Calculated properties

1. the gas-phase dissociative ionization e⁻ + Ni(CO)(PMe3) → Ni(PMe3) + CO⁺ + 2 e⁻: PBE0-D3(BJ)//ωB97X-D3(BJ) (remark: not checked against measurements; a ground state's spin is unsure) thermochemical threshold Eth(0 K) 16.28 eV
2. P42/nmc tetragonal ZrO₂ containing 6.25% lanthanum and 6.25% tantalum on the metal sites, in-plane cell vectors of the polar phase's (001) plane scaled by -2% biaxial strain, own orientation of lowest energy, one special quasi-random Zr₂₈La₂Ta₂O₆₄ cell: HSE06 on r²SCAN+rVV10 geometries (remark: not checked against measurements) computed E_gap (counting any defect levels) 5.41 eV
3. amorphous form of InGaZnO₄, Ga atom (bonded to 4 O; 2.92 Å from the defect) at interstitial H (charge +1; as a hydroxyl; nearest metals Ga at 2.3 Å, Ga at 2.4 Å, Zn at 2.6 Å, Zn at 2.6 Å and Ga at 2.9 Å): LAK on r²SCAN geometries (remark: such values missed their lab check; a learned potential made the glass) C_Q(⁷¹Ga) 15.1 MHz
4. Nb₄N₃ (I4/mmm), ruthenium diffusion by exchange with a vacancy, substitutional on the Nb site, paired with V_Nb: r²SCAN Bader charge of Ru in the lowest-energy configuration 0.29 e, magnetic moment of Ru in the lowest-energy state 0.0 μ_B, relaxation volume in the lowest-energy state -6.6 Å^3, d_min(Ru-N) in the lowest-energy configuration 2.12 Å
5. fluorinated (111)-oriented slab of bixbyite Y₂O₃ with 3.1 × 10¹⁴ fluorine atoms per cm², reaction Y* + 3 F* + 3 Sn(acac)2(g) → Y vacancy + Y(acac)3(g) + 3 SnF(acac)(g) at a top Y atom (originally bonded to 3 O and 3 F), 1.94 nm² surface cell: ωB97M-V//r²SCAN+rVV10 (remark: r2SCAN+rVV10 missed its lab check on which materials etch) total reaction energy per atom removed 6.94 eV
6. the aqueous cleavage of the Si-O bond of Si(OH)3-OAl(OH)3⁻ (a cluster model of a silicate of Al) by H3PO4, 3 further explicit waters, etchant at 1 mol/L, associative path: LC-ωPBE-D3(BJ)/SMD//B3LYP-D4 (remark: this method missed its lab check; the metal has fewer neighbors than in many solids, so may react far more easily than its film; the metal may hold too few waters; forms with a further bridge, which can be much lower, were left out) Gibbs free energy barrier at 25 °C (largest rise from the reactants or any preceding minimum) 74.3 kJ mol⁻¹, log10 k (Eyring, per bond, k in s⁻¹, 25 °C, 1 M etchant) -0.2
7. beta-Si₃N₄, antimony dopant on a nitrogen site (Sb_N), charge 0, on the N site with 3 Si at 1.73 to 1.74 Å, atom: Sb with 4 Si at 2.34 to 2.91 Å and 4 N at 2.83 to 2.88 Å, part of the defect: r²SCAN ΔSCF (remark: such values missed their lab check, which had only other elements) Sb 3d XPS chemical shift vs. Sb on the Si site (q = +1) -4.39 eV, Sb 3d BE shift due to initial-state effects, relative to the Sb-on-Si defect at q = +1 -4.05 eV, final-state contribution to the Sb 3d core-level shift relative to Sb on the Si site in charge state +1 -0.34 eV
8. Br atom transfer from adsorbed SiBr₂CH₃ to the Si-terminated TaSi₂(101̄2) surface, leaving SiBrCH₃*: optB88-vdW//rev-vdW-DF2 (remark: not checked against measurements) reaction energy with each species adsorbed separately -0.34 eV